formula & symmetry & case & theory & remark & result & lab value \\
\hline
Mg2HfGeO6 & R3 & - & LAK & - & electron effective mass 0.47 m_0 & - \\
LiVS3 & R3c & - & PET-MAD-S 1.6 (machine-learned potential) & - & cell volume per atom 17.7 Å^3/atom & - \\
half-Heusler NbFeBi & - & - & DFT-PBEsol & - & bulk modulus B_0 164 GPa & - \\
HfO2 & P42/nmc & +0.75% biaxial strain in the (001) plane & DFT-PBEsol & - & calculated E_gap 4.51 eV & unstrained HfO2 (amorphous): band gap 5.7 eV (electron energy loss spectroscopy) \\
RhCo6Ni5 & P3m1 & +0.8% uniaxial strain along [0001] & DFT-PBE & - & net magnetic moment μ 1.19 μ_B/atom & - \\
cesium hexachlorogermanate (Cs2GeCl6) & Fm-3m & - & DFT-PBEsol & without LO-TO splitting & highest Γ-point phonon frequency 295 cm-1 & - \\
HfTi3N2 & Amm2 & - & RPBE & - & DOS within ~0.2 eV of E_F 0.503 states/eV per atom & - \\
silver niobate (AgNbO3) & R-3 & - & DFT-r2SCAN & - & calculated E_gap 2.65 eV & AgNbO3 (phase not stated): band gap 2.86 eV \\
CuZn2O3 & P3m1 & - & DFT-r2SCAN & - & ΔH_f -1.26 eV atom⁻¹ & - \\
NaLiCl2 & P4/mmm & -1.5% biaxial strain in the (001) plane & PET-MAD-S 1.6 (machine-learned potential) & - & cell volume per atom 19.2 Å^3/atom & - \\
GeSi3O8 & C2/m & at 2 GPa & HSE06@PBE & - & calculated smallest valence-to-conduction band gap at the same k-point 6.017 eV & - \\
InAgO & Cmme & at 15 GPa & DFT-PBEsol & - & DOS within ~0.4 eV of E_F 0.153 states/eV per atom & - \\